Computed values

With DFT (LDA), we obtain for a V(Cu)^{0} center (site 3 of 3) in NiCu3Al6 (P3m1) (relative to the pure elements, supercell of 30 atoms) (remark: doubtful: it includes the strain energy of another functional's geometry) an E_f of 0.87 eV.
With hybrid DFT (HSE06), we obtain for a V(Zn)^{0} center in Ba4Rh2AuZn (P-6m2) (relative to the pure elements, supercell of 32 atoms) (remark: doubtful: it includes the strain energy of another functional's geometry) an E_f of 0.92 eV.
Calculations on a V(Co)^{0} center in LaCoGeN (P4/nmm) (relative to the pure elements, supercell of 32 atoms) with hybrid DFT (HSE06) (remark: doubtful: it includes the strain energy of another functional's geometry) yield an E_f of 1.34 eV.
Calculations on a neutral S vacancy (next to 2 Nb and 1 V) in NbWV2S8 (Pmm2) (24-atom cell, from the pure elements) with PET-OMat-S (machine-learned potential) (remark: doubtful: it includes the strain energy of another functional's geometry) yield an E_f of 2.03 eV.
Calculations on a Co(Si)^{0} center (3-fold site) in Co2Hf3Si4 (C2/m) (relative to the pure elements, supercell of 27 atoms) with DFT (r2SCAN) yield an E_f of 0.50 eV.
Calculations on an Al(Nb)^{0} center in Nb2NiAl3 (P6_3/mmc) (relative to the pure elements, supercell of 36 atoms) with r2SCAN+rVV10 (remark: doubtful: it includes the strain energy of another functional's geometry) yield an E_f of 1.57 eV.
Calculations on a neutral S vacancy in GaSI (Pmn21) (36-atom cell, from the pure elements) with MACE-MPA-0+D3(BJ) (machine-learned potential) yield an E_f of 2.40 eV.
With DFT (PBEsol), we obtain for a B(i)^{0} center in PdAuIn4 (P4/mmm) (relative to the pure elements, supercell of 24 atoms) an E_f of 2.73 eV.
Calculations on a neutral Hf vacancy in ScHfPt6 (P4/mmm) (32-atom cell, from the pure elements) with DFT (r2SCAN) (remark: doubtful: it includes the strain energy of another functional's geometry) yield an E_f of 5.28 eV.
Calculations on a neutral Pd-on-Y antisite in LaYPd2 (P4/mmm) (32-atom cell, from the pure elements) with r2SCAN+rVV10 (remark: doubtful) yield an E_f of 0.85 eV.
Calculations on a neutral H vacancy (6-fold site) in La2PoH4 (R-3m) (49-atom cell, from the pure elements) with N12 (remark: doubtful: it includes the strain energy of another functional's geometry) yield an E_f of 0.80 eV.
With DFT (LDA), we obtain for a neutral S vacancy in HgIn2S4 (Fd-3m) (28-atom cell, from the pure elements) (remark: doubtful: it includes the strain energy of another functional's geometry) an E_f of 1.93 eV.
Calculations on a neutral Cu-on-Mo antisite (next to 9 Al and 3 Cu) in Mo2CuAl9 (P312) (36-atom cell, from the pure elements) with DFT (r2SCAN) yield an E_f of 0.10 eV.
Calculations on a neutral vanadium interstitial in RbMnVBr6 (P312) (relative to the pure elements, supercell of 27 atoms) with r2SCAN+rVV10 (remark: doubtful: it includes the strain energy of another functional's geometry) yield an E_f of -2.56 eV.
With MACE-MPA-0 (machine-learned potential), we obtain for a W(Rh)^{0} center (site 1 of 2) in MgWRh6 (P4/mmm) (relative to the pure elements, supercell of 32 atoms) an E_f of 0.62 eV.
With DFT (r2SCAN), we obtain for a V(Al)^{0} center (site 2 of 2) in Ga2Al3N5 (C2/m) (relative to the pure elements, supercell of 40 atoms) an E_f of 7.79 eV.
With OFR2, we obtain for a V(Hf)^{0} center (site 1 of 2) in Hf3Ta2NbC6 (P-3m1) (relative to the pure elements, supercell of 36 atoms) (remark: doubtful: it includes the strain energy of another functional's geometry) an E_f of 6.51 eV.
With hybrid DFT (HSE06), we obtain for a V(Ga)^{0} center (next to 2 As and 2 Sb) in InGa3As3Sb (Amm2) (relative to the pure elements, supercell of 32 atoms) (remark: doubtful: it includes the strain energy of another functional's geometry) an E_f of 3.19 eV.
Calculations on a V(Ru)^{0} center (site 2 of 5) in CrRu5 (Cm) (36-atom supercell, Cr-rich conditions) with hybrid DFT (HSE06) (remark: doubtful: it includes the strain energy of another functional's geometry) yield an E_f of 3.19 eV.
Calculations on a Li(i)^{0} center in CsH (P-6m2) (36-atom supercell, Cs-rich conditions) with DFT (LDA) (remark: doubtful: it includes the strain energy of another functional's geometry) yield an E_f of 0.56 eV.
With DFT (PBEsol), we obtain for a neutral Cu vacancy in MgLa2Cu2 (P4/mbm) (30-atom cell, from the pure elements) an E_f of 0.60 eV.
With DFT (r2SCAN), we obtain for a V(Se)^{0} center (next to 1 Pd and 2 Pt) in a sheet of Pt3PdSe8 (relative to the pure elements, supercell of 48 atoms) an E_f of 1.85 eV.
With DFT (LDA), we obtain for a Pd(i)^{0} center in MnPt4PdAs (P4/mmm) (relative to the pure elements, supercell of 28 atoms) (remark: doubtful: it includes the strain energy of another functional's geometry) an E_f of 0.78 eV.
Calculations on an Al(Ga)^{0} center in GaAlB2P4 (Pm) (relative to the pure elements, supercell of 64 atoms) with hybrid DFT (HSE06) (remark: doubtful: it includes the strain energy of another functional's geometry) yield an E_f of -0.31 eV.
With MS1, we obtain for an Al(P)^{0} center in In2Al2PSb3 (Pm) (relative to the pure elements, supercell of 32 atoms) (remark: doubtful: it includes the strain energy of another functional's geometry) an E_f of 1.74 eV.
With DFT (PBEsol), we obtain for a Sr(i)^{0} center in Sr2LaNbN4 (Pmn2_1) (relative to the pure elements, supercell of 32 atoms) (remark: doubtful) an E_f of 3.14 eV.
With SCAN+rVV10, we obtain for a neutral Rh-on-Pt antisite in RhPtAl2 (Cmmm) (32-atom cell, from the pure elements) (remark: doubtful: it includes the strain energy of another functional's geometry) an E_f of -0.07 eV.
With rev-vdW-DF2, we obtain for a V(Sn)^{0} center (site 1 of 2) in CuGaSn3O8 (Cm) (relative to the pure elements, supercell of 26 atoms) (remark: doubtful: it includes the strain energy of another functional's geometry) an E_f of 5.36 eV.
Calculations on a V(S)^{0} center (2-fold site) in Bi2S3 (P-1) (30-atom supercell, Bi-rich conditions) with hybrid DFT (HSE06) (remark: doubtful: it includes the strain energy of another functional's geometry) yield an E_f of 0.99 eV.
With DFT (PBEsol), we obtain for a V(Ga)^{0} center (5-fold site) in BaAu2Ga2 (P4/nmm) (relative to the pure elements, supercell of 40 atoms) an E_f of 1.06 eV.
Calculations on a neutral Nb vacancy (site 4 of 4) in TiNb4TaC6 (P1) (36-atom cell, from the pure elements) with mBEEF (remark: doubtful: it includes the strain energy of another functional's geometry) yield an E_f of 4.72 eV.
With PET-OMat-S+D3(BJ) (machine-learned potential), we obtain for a V(Ca)^{0} center in PbFCl-type CaHCl (P4/nmm) (relative to the pure elements, supercell of 48 atoms) an E_f of 5.70 eV.